First-principles data

Task: estimate the rev-vdW-DF2 result for the reaction Al(C2H5)I2* → Al(C2H5)I* + I* on Al/Cu-terminated θ-CuAl2(101).
Answer: d_TS(Al-I), breaking bond 3.12 Å, modulus of the imaginary harmonic frequency of the transition structure on a rigid slab 19 cm⁻¹, net atomic Bader charges summed over the adsorbate in the transition state -0.18 e and zero-point vibrational energy correction to the forward reaction barrier 0.00 eV

Task: estimate the rev-vdW-DF2 result for the reaction Al(Me-amd)I* → Al(Me-amd)* + I* on Al-terminated Ni2Al3(10-11) (Me-amd: N,N'-dimethylacetamidinate).
Answer: d_TS(Al-I), breaking bond 2.82 Å, modulus of the imaginary harmonic frequency of the transition structure on a rigid slab 27 cm⁻¹, net atomic Bader charges summed over the adsorbate in the transition state -1.99 e and zero-point vibrational energy correction to the forward reaction barrier -0.02 eV